DFT results

fully H-covered Ge(111) surface (one terminal H per first-layer Ge), band of the Ge-H stretch of GeH bonded to three Ge (4 modes per cell) at the reacting site after the step Ge-H* + Hf(NMe2)4 → Ge-Hf(NMe2)3* + HNMe2, in-plane cell area of 1.2 nm² by GGA-PBEsol (remark: the product may have lower forms) => harmonic wavenumber (intensity-weighted mean) 1962 cm-1
product complex of the gas-phase ligand exchange Hf(N(CH3)2)4 + Al(CH3)2Cl → Hf(N(CH3)2)3Cl + Al(N(CH3)2)(CH3)2, in the singlet electronic state by PW6B95-D3(BJ)//ωB97X-D3(BJ) (remark: not checked against measurements) => enthalpy at 298 K relative to the separated reactants -217.3 kJ/mol
HfZrO$_4$ (hafnium zirconate) (Pc), (Sr$_{Hf}$–Y$_{Hf}$) defect complex, polar orthorhombic phase, Hf and Zr in alternate (001) planes, charge 0, spin 1/2, about C1 symmetry, nucleus: Zr with 7 O at 2.06 to 2.23 Å, 2.13 Å from the atom with the most spin by HSE06 (remark: a lower, rearranged state exists) => quadrupole coupling eQVzz/h of ⁹¹Zr 29.6 MHz, field-gradient asymmetry η 0.36, net spin on the atom (in its Voronoi cell) -0.022 electrons, net s spin on the atom (in its PAW sphere) -0.002 electrons, net p spin on the atom (in its PAW sphere) -0.001 electrons, net d spin on the atom (in its PAW sphere) -0.017 electrons
TaI$_5$···CH$_3$CH(CH$_3$)OH reactant complex on the gas-phase protonolysis pathway to Ta(CH$_3$CH(CH$_3$)O)I4 + HI, in the singlet electronic state by r²SCAN-D4//ωB97X-D3(BJ) (remark: not checked against measurements) => enthalpy at 298 K relative to the separated reactants -77.8 kJ/mol
CH$_3$NC(CH$_3$)NCH$_2$ adsorbed on η2-CuAl(001) terminated by Al and Cu (axes b < c < a) by detailed balance with unit sticking on rev-vdW-DF2 (remark: this method missed its lab check on binding energies) => log10 of the desorption rate constant in s⁻¹ (200 °C) -18.2, log10 of the desorption rate constant in s⁻¹ (300 °C) -11.6, log10 of the desorption rate constant in s⁻¹ (400 °C) -7.0
Ga vacancy near the interface between Al$_2$O$_3$ and In$_{0.5}$Ga$_{0.5}$As(110), depth 1.0 Å into In$_{0.5}$Ga$_{0.5}$As from interface 1 (top In$_{0.5}$Ga$_{0.5}$As(110)/Al$_2$O$_3$ interface), bonded to 3 As and 1 O by HSE06 (remark: one site in one model; one charge is only metastable; the defect moves or rebonds away from this site; includes a wider rearrangement of the stack; not converged with the cell's size; this method missed its lab check; includes rebonding) => vertical level above valence band of In0.5Ga0.5As (charge +2 to +1) 0.49 eV, relaxation energy after the vertical transition (charge +2 to +1) 0.78 eV, mass-weighted displacement ΔQ between the charge states (+2/+1) 10.0 amu^½ Å
bare Rh(111), band of the in-plane vibration of H bonded to three Rh (the higher in wavenumber of 2 such; one mode per cell) at the reacting site before the step Me* + H* → CH4 (earlier: CH4 dissociates at a bond to H), 1.0 nm² cell by r²SCAN+rVV10 (remark: not checked against measurements) => infrared intensity (per cell, field normal to the surface) 0.1 km/mol
zinc-blende GeSi (F-43m), O on Ge's site, ordered model, charge -1, 1 unpaired electron, O relaxed off the site, like an interstitial beside a vacancy, no free-carrier scattering, 1e20 defects/cm³ by HSE06 (partly with r²SCAN force constants) + T-matrix and Boltzmann transport (remark: the same calculation in r2SCAN missed its lab check on dopants that give free carriers; leaves out scattering by the defect's spin or reorientation; from a small supercell, whose images affect the defect strongly; the real, disordered material conducts heat much less well) => lattice thermal conductivity at 200 K 46.1 W/(m K), lattice thermal conductivity at 400 K 28.2 W/(m K), lattice thermal conductivity at 600 K 22.0 W/(m K)
luzonite AlGa$_3$As$_4$ (P$\bar{4}$3m), Sn$_{As}$, alloy with ordered site occupancies by DD-RSH-CAM (remark: this method missed its lab check on levels) => zero phonon line (electron capture at charge 0) 1.42 eV
Ru(0001), with a quarter layer of O in hcp hollows (2×2), N atom (bonded to H and 2 C, and to Ru of the surface) of intact adsorbed HNEtMe, coverage 0.99 per nm² by PBEsol ΔSCF on r²SCAN+rVV10 geometries (remark: not checked against measurements) => core-level N 1s binding-energy shift (relative to N bonded to H and 2 C in gaseous HNEtMe, after adding the adsorbate-free surface's work function) 0.23 eV
the reaction Al(dmap)Cl* → Al(dmap)* + Cl* on Al/Cu-terminated θ-CuAl2(101), dmap: 1-dimethylamino-2-propoxide by harmonic transition-state theory on optB88-vdW//rev-vdW-DF2 (remark: the same calculation in rev-vdW-DF2 missed its lab check on barriers) => log10 of the forward rate constant in s⁻¹ (200 °C) 6.9, log10 of the forward rate constant in s⁻¹ (300 °C) 7.9, log10 of the forward rate constant in s⁻¹ (400 °C) 8.6, log10 of the backward rate constant in s⁻¹ (300 °C, per site at unit coverages) 10.6
MoC (molybdenum monocarbide) (P$\bar{6}$m2), diffusion of interstitial tin by r²SCAN => Bader charge of Sn (at the transition state) 0.60 e, magnetic moment of Sn (at the transition state) 0 μB, relaxation volume (at the transition state) 26.8 Å³, shortest Sn-C distance (at the transition state) 2.00 Å, shortest Sn-Mo distance (at the transition state) 2.39 Å
Al$_3$Ru$_2$ (I4/mmm), diffusion of interstitial carbon by PBEsol on rescaled r²SCAN geometries (remark: not checked against measurements) => migration barrier for diffusion in three dimensions (without zero-point energy) 1.96 eV, migration barrier for diffusion in three dimensions (with zero-point energy from r2SCAN) 1.92 eV
substrate-free Hf$_{0.5}$Zr$_{0.5}$O$_2$ film 6 cation layers thick, cut parallel to the (001) plane of the monoclinic P21/c crystal, Hf and Zr in alternate planes, 2×1 cell, bare, doped with 1 Si for Hf per 53 Å² cell, dopants in the outermost cation layer at the face with the lower vacuum level before doping by r²SCAN+rVV10 (remark: not checked against measurements; includes a lasting rearrangement of the host) => solution energy (taking up α-cristobalite and giving off monoclinic HfO2) -0.458 eV per Si, change on doping in the vacuum-level step (face with the higher vacuum level before doping minus face with the lower vacuum level before doping) -0.78 eV
reaction Sc(N(CH3)2)3(g) + 3 SiH2I2(g) → ScSi(s) + 2 SiHI3(g) + 3 CH3NCH2(g) + 7/2 H2(g) by optB88-vdW//rev-vdW-DF2 (remark: this method missed its lab check, putting depositions too far uphill) => electronic reaction energy 2.75 eV, reaction free energy with each gas at 1 bar (200 °C) -0.44 eV, reaction free energy with each gas at 1 bar (300 °C) -0.99 eV, reaction free energy with each gas at 1 bar (400 °C) -1.55 eV
SiH$_2$Cl$_2$* → SiH$_2$Cl* + Cl* on Ni/Si-terminated NiSi(111) with 2.6 preadsorbed PF$_3$ per nm², in-plane cell area 1.16 nm² by RPBE//rev-vdW-DF2 (remark: not checked against measurements) => reaction energy (each species adsorbed separately) -1.06 eV